r2SCAN+rVV10//rev-vdW-DF2 gives the reaction Ru(EtCp)(dmpd)* + H* → Ru(dmpd)* + EtCpH* on Ru(0001) (EtCpH: 1-ethylcyclopentadiene, dmpd: 2,4-dimethylpentadienyl) (remark: this method puts whole depositions too far uphill; an adsorbed state has a lower form, perhaps behind a barrier) a ΔE_r (each adsorbed species calculated separately) of -1.93 eV.
rev-vdW-DF2 predicts that the elementary step SiH* → H* + Si* on F/Mo(110) (F precoverage 10.7 nm⁻²) (slab cell with a surface area of 1.12 nm²) (remark: not checked against measurements; the layer rearranges into a higher form than its reference, and a lower one may exist; the layer has a lower arrangement that the search missed) has a ΔE_r (each adsorbed species calculated separately) of -0.17 eV.